First-principles data

Formula & Case & Method & Remark & Initial-state Zn 1s binding-energy shift (relative to its element's mean in the defect-free film) [eV] & Initial-state Zn 1s binding-energy shift (relative to the same atom without the defect) [eV] \\
\hline
low-density a-InGaZnO$_{4}$ model with ρ = 4.75 g·cm⁻³ & Zn atom (bonded to 4 O; 3.13 Å from the defect) at an O vacancy (charge 0; the missing O was bonded to 3 In; nearest metals In at 1.7 Å, In at 1.9 Å, In at 2.0 Å, Zn at 3.1 Å and Zn at 3.4 Å) & r²SCAN & not checked against measurements; a learned potential made the glass; with the core hole its sign may differ & 0.18 & 0.03 \\